Computed values

| compound | symmetry | method | remark | hole mass (harmonic mean over directions) [m_e] |
|---|---|---|---|---|
| Hf2 O10 Zr3 | C2/m, no. 12 | GGA-PBE | doubtful | 0.717 |